Calculated properties

[r²SCAN] Ga5Mg (No. 65) (remark: elastically unstable): elastic constant (C11) = 59.4 GPa, elastic constant (C12) = 53.7 GPa, elastic constant (C13) = 56.2 GPa, elastic constant (C22) = 74.4 GPa, elastic constant (C23) = 49.5 GPa, elastic constant (C33) = 69.4 GPa
[r²SCAN] Au8Ag2Sc (No. 12): elastic constant (C44) = 50.1 GPa, elastic constant (C55) = 25.5 GPa, elastic constant (C66) = 42.5 GPa, elastic constant (C15) = -8.2 GPa, elastic constant (C25) = -2.5 GPa, elastic constant (C35) = 9.9 GPa
[r2SCAN+U] TiW3(PO4)6 (P1): elastic constant (C24) = 12.4 GPa, elastic constant (C25) = -7.7 GPa, elastic constant (C26) = 4.8 GPa, elastic constant (C34) = -2.9 GPa, elastic constant (C35) = -9.7 GPa, elastic constant (C36) = 4.3 GPa
[r²SCAN] GaPdBa (No. 198): elastic constant (C11) = 60.6 GPa, elastic constant (C12) = 43.4 GPa, elastic constant (C44) = 10.2 GPa
[r²SCAN] IrPd2In4 (I4/mmm): elastic constant (C11) = 146 GPa, elastic constant (C12) = 125 GPa, elastic constant (C13) = 117 GPa, elastic constant (C33) = 150 GPa, elastic constant (C44) = 59.0 GPa, elastic constant (C66) = 49.2 GPa
[r²SCAN] Ta4AlB (P4/mcc): elastic constant (C11) = 346 GPa, elastic constant (C12) = 168 GPa, elastic constant (C13) = 130 GPa, elastic constant (C33) = 389 GPa, elastic constant (C44) = 163 GPa, elastic constant (C66) = 153 GPa
[r2SCAN+U] CoAgBaF6 (No. 1): elastic constant (C24) = -2.9 GPa, elastic constant (C25) = 4.4 GPa, elastic constant (C26) = 1.1 GPa, elastic constant (C34) = -3.5 GPa, elastic constant (C35) = -2.9 GPa, elastic constant (C36) = -1.1 GPa
[r²SCAN] Zn2CuNi3 (No. 123) (remark: elastically unstable): elastic constant (C11) = 176 GPa, elastic constant (C12) = 198 GPa, elastic constant (C13) = 162 GPa, elastic constant (C33) = 218 GPa, elastic constant (C44) = 127 GPa, elastic constant (C66) = 135 GPa
[r²SCAN] Cu6SrGe2 (No. 123): elastic constant (C11) = 182 GPa, elastic constant (C12) = 24.1 GPa, elastic constant (C13) = 70.4 GPa, elastic constant (C33) = 146 GPa, elastic constant (C44) = 65.4 GPa, elastic constant (C66) = 19.6 GPa
[r2SCAN+rVV10] SnY4Te2Se (No. 10): elastic constant (C44) = 57.2 GPa, elastic constant (C55) = 57.3 GPa, elastic constant (C66) = 42.0 GPa, elastic constant (C15) = -23.7 GPa, elastic constant (C25) = 22.6 GPa, elastic constant (C35) = 0.1 GPa
[r²SCAN] γ-Ca2SiO4 (No. 62): elastic constant (C44) = 66.3 GPa, elastic constant (C55) = 62.8 GPa, elastic constant (C66) = 49.8 GPa
[r²SCAN] Rh5Cr2Mo (No. 139): elastic constant (C11) = 404 GPa, elastic constant (C12) = 97.1 GPa, elastic constant (C13) = 187 GPa, elastic constant (C33) = 376 GPa, elastic constant (C44) = 173 GPa, elastic constant (C66) = 82.9 GPa